DFT results

| Crystal | Space group | Case | Theory | Remark | Result |
|---|---|---|---|---|---|
| monoclinic AgAuTe | C2/m, monoclinic | (001) facet, film 5.6 angstroms in thickness | HSE06 | doubtful | theoretical lowest direct bandgap 1.027 eV |
| tetragonal Pb2SSe3Sn2 | P4mm, tetragonal | (110) facet, film 11.9 angstroms in thickness | HSE06 | - | theoretical E_gap 1.12 eV |
| Ca2Pt2Cd | Immm | (010) surface, 8.7 Å film | r2SCAN | - | density of states within about 0.2 eV of the Fermi energy 0.358 states/eV per atom |
| D03 Fe3Ge | - | antimony-on-germanium substitution (SbGe), 1 out of 8 | PBEsol | - | density of states within about 0.4 eV of the Fermi energy 0.860 states/eV per atom; spin polarization near the Fermi level 0.52 %; total magnetization of the cell 40.73 μ_B; maximum atom-resolved spin moment 2.602 μ_B |
| orthorhombic B4FeO7 | Cmcm, orthorhombic | copper-on-iron substitution (CuFe), 1 out of 4 | r2SCAN | - | cell length a 10.83 Å; length of lattice vector b 6.547 Å; c 5.164 Å; average distance from the dopant site to its 5 nearest neighbors 2.083 Å; volumetric strain based on volume per atom -0.596 % |
| cubic MnZn4Zr | F-43m, cubic | - | LDA | - | magnetic moment per atom 0.17 μB/atom |
| Au4Si | - | (110)-oriented film, ca. 8 Å thick, outermost gold exchanged for cadmium | r2SCAN | - | theoretical E_gap 0.00 eV |
| Fe2CoPtB2 | Fmm2 | (110) surface, 3.7 Å film | PBEsol | - | density of states within about 0.2 eV of the Fermi energy 0.816 states/eV per atom; spin polarization near the Fermi level -46.22 %; maximum atom-resolved spin moment 2.623 μ_B |
| HfTi4N | P-1 | Fe substituting for Ti (14-fold site), 1 in 24 | HISS | - | total magnetization of the cell 2.273 μ_B; maximum atom-resolved spin moment 2.910 μ_B |
| Ca2Pd4Ge3Si | P-4m2 | neutral Ge-on-Ca antisite, 30-atom cell | BEEF-vdW | - | density of states within about 0.4 eV of the Fermi energy 0.456 states/eV per atom |
| TiMoSi | P31m | Nb substituting for Ti, 1 in 9 | MACE-MPA-0 (machine-learned potential) | - | substitution energy 0.25 eV |
| tetragonal Pd2VW3 | P4mm, tetragonal | - | PBEsol | - | K0 266 GPa |
| tetragonal Ag4BaSb2 | P42/mnm, tetragonal | - | r2SCAN | - | enthalpy of formation -0.37 eV per atom |
| tetragonal MnPt2Sc | I4/mmm, tetragonal | (100) facet, film 8.2 angstroms in thickness | TM | - | magnetic moment per atom 1.11 μB/atom |
| monoclinic Ca2Cu9Sc | C2/m, monoclinic | - | PBEsol | - | enthalpy of formation -0.11 eV per atom |
| rhombohedral SnTe8Ti4 | R-3m, rhombohedral | neutral nitrogen interstitial (N(i)), 26-atom supercell, referenced to the pure elements | r2SCAN | - | formation energy E_f -0.58 eV |
| tetragonal Ga2YZn2 | P4/nmm, tetragonal | - | r2SCAN | - | cell length a 4.086 Å; c 10.72 Å; density 6.662 g/cm³; average nearest-neighbor distance ⟨dNN⟩ 2.590 Å; minimum distance between any two atoms 2.386 Å |
| CuSO4 | - | neutral O vacancy (2-fold site) in a sheet, 24-atom cell | PBEsol | - | thickness between the outermost atoms 3.189 Å; mean outward displacement of first-shell atoms from the defect site -0.117 Å; largest atomic shift in the host crystal 0.259 Å |
| orthorhombic MnPRh | Pnma, orthorhombic | (001) facet, film 10.5 angstroms in thickness | PBEsol | - | work function φ 4.46 eV |
| tetragonal CdMg2Se4Zn | I-42m, tetragonal | - | TASK | - | theoretical largest energy gap near the Fermi level 3.349 eV; theoretical HOMO-LUMO gap 3.349 eV |
| Ca4Au2Ge | R-3m | - | PBEsol | - | lowest optical phonon frequency at Γ (imaginary shown as negative) 49.25 cm-1 |
| monoclinic Ca2Cu2Sn | C2/c, monoclinic | (010) facet, film 8.4 angstroms in thickness | PBEsol | - | density of states within about 0.4 eV of the Fermi energy 0.449 states/eV per atom |
| orthorhombic AgAu4Pt | Cmc21, orthorhombic | neutral silver on the platinum site (AgPt), 36 atoms per supercell | HSE06 | - | density of states within about 0.4 eV of the Fermi energy 0.260 states/eV per atom |
| rhombohedral Ge2Ni3 | R-3m, rhombohedral | (0001) facet, film 12.2 angstroms in thickness | HSE06 | - | work function φ 4.72 eV |